First-principles data

Formula	System	Functional	Remark	Result
amorphous ternary oxide containing gallium and zinc in a mole ratio of 5 to 1	Ga atom (bonded to 4 O; 3.59 Å from the defect) at an O vacancy holding one H (charge -1; as H on metal; the missing O was bonded to 3 Ga and 1 Zn; nearest metals Ga at 1.6 Å, Ga at 1.7 Å, Ga at 2.3 Å, Zn at 2.6 Å and Ga at 3.4 Å)	HSE06 on r²SCAN geometries	such values missed their lab check; a learned potential made the glass; metals trap two of the electrons	NQCC C_Q for Ga-71 32.0 MHz
amorphous mixed oxide of indium, gallium and zinc in the atomic proportions 1:4:1	Ga atom (bonded to 5 O at 1.87 to 2.09 Å), defect-free, melt-quenched sample 8	r2SCAN	such values missed their lab check; a learned potential made the glass	NQCC C_Q for Ga-71 -11.3 MHz; electric field gradient asymmetry parameter 0.39
amorphous In-Ga oxide (In:Ga = 1:5)	Ga atom (bonded to 4 O; to 5 O without the defect; 3.89 Å from the defect) at an O vacancy holding two H (charge 0; as two H on metals; the missing O was bonded to 3 Ga; nearest metals Ga at 2.0 Å, Ga at 2.1 Å, Ga at 2.5 Å, Ga at 3.4 Å and In at 3.5 Å)	r2SCAN	such values missed their lab check; a learned potential made the glass	NQCC C_Q for Ga-71 27.9 MHz; electric field gradient asymmetry parameter 0.35
non-crystalline Ga₂O₃	Ga atom (bonded to 4 O at 1.81 to 1.90 Å), defect-free, melt-quenched sample 7	HSE06 on r²SCAN geometries	such values missed their lab check; a learned potential made the glass	NQCC C_Q for Ga-71 15.9 MHz
amorphous ternary oxide containing gallium and zinc in a mole ratio of 2 to 1	Ga atom (bonded to 4 O; to 5 O without the defect; 2.50 Å from the defect) at an O vacancy (charge +2; the missing O was bonded to 2 Ga and 1 Zn; nearest metals Zn at 1.9 Å, Ga at 2.5 Å, Ga at 2.8 Å, Ga at 2.8 Å and Ga at 3.2 Å)	r2SCAN	such values missed their lab check; a learned potential made the glass; the sign means little, as η is near 1	NQCC C_Q for Ga-71 6.0 MHz; electric field gradient asymmetry parameter 0.98
amorphous ternary oxide containing indium and gallium in a mole ratio of 3 to 1	Ga atom (bonded to 4 O; to 5 O without the defect; 2.40 Å from the defect) at an O vacancy (charge +2; the missing O was bonded to 3 In and 1 Ga; nearest metals In at 1.9 Å, In at 2.2 Å, Ga at 2.4 Å, In at 2.6 Å and In at 3.3 Å)	r2SCAN	such values missed their lab check; a learned potential made the glass	NQCC C_Q for Ga-71 18.1 MHz; electric field gradient asymmetry parameter 0.39
amorphous In-Ga oxide (In:Ga = 1:2)	Ga atom (bonded to 4 O; to 5 O without the defect; 2.22 Å from the defect) at an O vacancy holding one H (charge +1; as H on metal; the missing O was bonded to 1 In and 3 Ga; nearest metals Ga at 1.9 Å, Ga at 1.9 Å, Ga at 2.2 Å, In at 2.3 Å and Ga at 3.4 Å)	r2SCAN	such values missed their lab check; a learned potential made the glass; the sign means little, as η is near 1	NQCC C_Q for Ga-71 -19.9 MHz; electric field gradient asymmetry parameter 0.94
amorphous Ga-Zn oxide (Ga:Zn = 1:1)	Ga atom (bonded to 4 O; 3.62 Å from the defect) at an O vacancy with one H 2.2 Å away (charge -1; as H on metal; the missing O was bonded to 1 Ga and 3 Zn; the metals nearest to the vacant site are Zn at 1.5 Å, Zn at 1.9 Å, Zn at 2.1 Å, Ga at 2.3 Å and Ga at 3.4 Å)	HSE06 on r²SCAN geometries	such values missed their lab check; a learned potential made the glass; the structure isn't a minimum in HSE06; metals trap two of the electrons	NQCC C_Q for Ga-71 10.4 MHz
amorphous ternary oxide containing gallium and zinc in a mole ratio of 1 to 2	Ga atom (bonded to 4 O; 2.88 Å from the defect) at interstitial H (charge -1; as H on metal; nearest metals Zn at 1.6 Å, Ga at 2.9 Å, Zn at 3.0 Å, Zn at 3.2 Å and Ga at 3.4 Å)	r2SCAN	such values missed their lab check; a learned potential made the glass; usually not the lowest form at this charge	NQCC C_Q for Ga-71 17.3 MHz; electric field gradient asymmetry parameter 0.67
amorphous In-Ga-Zn oxide (In:Ga:Zn = 2:3:1)	Ga atom (with a share of the trapped electrons; neighbours O at 1.90, 1.97, 1.97 and 2.00 Å; nearest metal Ga at 2.91 Å; 1.83 Å from the defect) at an O vacancy (charge 0; the missing O was bonded to 1 In and 2 Ga; nearest metals In at 1.6 Å, Ga at 1.8 Å, Ga at 2.1 Å, In at 2.9 Å and In at 3.6 Å)	LAK on r²SCAN geometries	such values missed their lab check; a learned potential made the glass	NQCC C_Q for Ga-71 23.1 MHz; electric field gradient asymmetry parameter 0.18
amorphous mixed oxide of indium, gallium and zinc in the atomic proportions 3:2:1	Ga atom (bonded to 4 O; to 5 O without the defect; 2.32 Å from the defect) at an O vacancy (charge +2; the missing O was bonded to 2 In, 1 Ga and 1 Zn; nearest metals In at 2.3 Å, In at 2.3 Å, Ga at 2.3 Å, Zn at 2.4 Å and Ga at 3.6 Å)	HSE06 on r²SCAN geometries	such values missed their lab check; a learned potential made the glass; includes a lasting rearrangement of the glass	NQCC C_Q for Ga-71 -14.9 MHz